DFT results

SiOCH, modeled as methylated amorphous SiO2 with 2.8 Si-CH3 and 1.4 OH per nm², reaction O-H* + Ru(acac)2(CO)2 → O-Ru(acac)(CO)2* + Hacac (Ru(acac)2(CO)2 = bis(acetylacetonato)dicarbonylruthenium) at a full inhibitor layer of bis(dimethylamino)dimethylsilane (bound by SiMe2(NMe2)2 + H* → SiC4H12N* + C2H7N; 0.7 per nm²), 1.45 nm² cell, gas at 10 Pa
functional: transition-state theory on r2SCAN+rVV10
remark: not checked against measurements; from a constrained structure, not a true saddle; one patch of a glass that a learned potential made; the slab may have a lower form; with estimated vibrations
log₁₀ of the net reaction rate per surface site (s⁻¹) at 150 °C, side reactions ignored: -15.1
log₁₀ of the net reaction rate per surface site (s⁻¹) at 250 °C, side reactions ignored: -11.7
log₁₀ of the net reaction rate per surface site (s⁻¹) at 350 °C, side reactions ignored: -9.5

bare ruthenium(0001), reaction Ru(EtCp)2 → C14H17Ru* + H* (by C-H scission; Ru(EtCp)2 = bis(ethylcyclopentadienyl)ruthenium) at a full inhibitor layer of diethyl disulfide (bound by Et2S2 → 2 C2H5S*; 2.5 per nm²), 1.57 nm² cell, gas at 10 Pa
functional: transition-state theory on rev-vdW-DF2//r2SCAN+rVV10
remark: not checked against measurements; an unconfirmed saddle; assumes that the H is carried off; the inhibitors move aside, over an unknown barrier; with estimated vibrations
log₁₀ of the net reaction rate per surface site (s⁻¹) at 150 °C, side reactions ignored: -4.0
log₁₀ of the net reaction rate per surface site (s⁻¹) at 250 °C, side reactions ignored: -3.5
log₁₀ of the net reaction rate per surface site (s⁻¹) at 350 °C, side reactions ignored: -3.2

a-Si3N4 with 4.3 NH2/nm² and 4.3 NH/nm², reaction Ru(tmm)(CO)3 → Ru(tmm)(CO)2* + CO (Ru(tmm)(CO)3 = tricarbonyl(trimethylenemethane)ruthenium) at a full inhibitor layer of 2,2,6,6-tetramethyl-3,5-heptanedione (enol) (bound by Hthd + NH2* → C11H19O2* + NH3; 1.7 per nm²), less one molecule per cell,, 1.16 nm² cell, gas at 10 Pa
functional: transition-state theory on rev-vdW-DF2//r2SCAN+rVV10
remark: not checked against measurements; its edge-sharing tetrahedra may be unusually reactive; one patch of a glass that a learned potential made; the reference layer relaxed to a lower form; the slab has a lower form; with estimated vibrations
log₁₀ of the net reaction rate per surface site (s⁻¹) at 150 °C, side reactions ignored: -15.8
log₁₀ of the net reaction rate per surface site (s⁻¹) at 250 °C, side reactions ignored: -12.8
log₁₀ of the net reaction rate per surface site (s⁻¹) at 350 °C, side reactions ignored: -10.8

bare tungsten(110), reaction [C8H18O3P]* + Mo(CO)6 → [C8H18O3P]Mo(CO)5* + CO at a full inhibitor layer of octylphosphonic acid (bound by OctPO3H2 → PC8H18O3* + ½ H2; 5.4 per nm²), less one molecule per cell,, 1.48 nm² cell, gas at 10 Pa
functional: transition-state theory on optB88-vdW//r2SCAN+rVV10
remark: not checked against measurements; from a constrained structure, not a true saddle; the final products' energy is unknown; the reference layer relaxed to a lower form; with estimated vibrations
log₁₀ of the net reaction rate per surface site (s⁻¹) at 150 °C, side reactions ignored: -55.1
log₁₀ of the net reaction rate per surface site (s⁻¹) at 250 °C, side reactions ignored: -45.1
log₁₀ of the net reaction rate per surface site (s⁻¹) at 350 °C, side reactions ignored: -38.3

a-Al2O3 with an OH site density of 7.2 sites/nm², reaction [C2F3O2]* + Mo(CO)6 → [C2F3O2]Mo(CO)5* + CO at a full inhibitor layer of CF3COOH (bound by CF3COOH + OH* → C2O2F3* + H2O; 3.6 per nm²), 1.11 nm² cell, gas at 10 Pa
functional: transition-state theory on r2SCAN+rVV10
remark: not checked against measurements; an unconfirmed saddle; one patch of a glass that a learned potential made; the separated products may be too high; the slab has a lower form; with estimated vibrations
log₁₀ of the net reaction rate per surface site (s⁻¹) at 150 °C, side reactions ignored: -11.8
log₁₀ of the net reaction rate per surface site (s⁻¹) at 250 °C, side reactions ignored: -9.5
log₁₀ of the net reaction rate per surface site (s⁻¹) at 350 °C, side reactions ignored: -7.9